Q: What does r²SCAN+rVV10 give for polar orthorhombic (Pca21) HfO2 with La on 6.25% of the cation sites and V on 6.25% of the cation sites (stress-free, one quasi-random Hf28La2V2O64 cell)?
A: The V per cation is 33.92 Å^3 and the average polar distortion amplitude per anion, measured from the fluorite positions is 0.242 angstrom.

Task: estimate the r²SCAN+rVV10 result for AlN with dual cation substitution by Mg (16.7%) and Ti (16.7%) in the layered-hexagonal (h-BN-type) phase, layers held planar (clamped to the wurtzite phase's (0001) plane at 0% biaxial strain, one quasi-random Al32Mg8Ti8N48 cell).
Answer: V per cation 19.36 Å^3, c-to-a ratio 1.383 and σin-plane, mean (+ tensile, − compressive) -29.4 GPa